Computed values

compound & system & theory & remark & result \\
\hline
a-InGaZnO4 at a low density of 4.75 g/cm³ & Ga atom (bonded to 4 O; 2.68 Å from the defect) at interstitial H (charge -1; as H on metal; nearest metals In at 1.8 Å, Ga at 2.7 Å, Zn at 2.8 Å, Ga at 3.1 Å and In at 3.3 Å) & LAK on r2SCAN geometries & such values missed their lab check; a learned potential made the glass; usually not the lowest form at this charge & ⁷¹Ga quadrupole coupling C_Q (eQV_zz/h) -14.4 MHz \\
methylated amorphous SiO2 (a model of SiOCH), with 2.8 Si-CH3 and 1.4 OH per nm², carrying the product of O-H* + Ru(tmm)(CO)3 → O-Ru(CO)3(tmm·H)* & reaction Ru(CO)3(tmm·H)* + H2 → RuH(CO)3* + tmm·H2, 1.45 nm² cell & HSE06-D3(BJ)//r2SCAN+rVV10 & not checked against measurements; one patch of a glass that a learned potential made; the precursor's own reaction is doubtful; the slab may have a lower form & surface reaction barrier starting from the adsorbed state 1.17 eV; ETS relative to the separated reactants 1.08 eV; reaction energy from the separated reactants to the adsorbed products -0.79 eV; overall energy change of reaction from isolated reactants to isolated products 0.58 eV; net reaction energy with reactants and products at infinite separation and the surface annealed 0.42 eV; product desorption energy 1.38 eV \\